optB88-vdW on rev-vdW-DF2 geometries predicts that an ordered monolayer of the carboxylic acid C13H23F3O2 (R-COOH → RCOO* + ½ H2, R = 12,12,12-trifluorododecyl) on clean RuAl(110) surface (grafting density 3.99 molecules/nm², 1 per simulation cell) (remark: this kind of calculation missed its lab check; r2SCAN+rVV10's magnetism here may be an artefact; such changes were mostly too negative; noisy by about 0.05 eV) has a coating-induced work function change of 0.14 eV.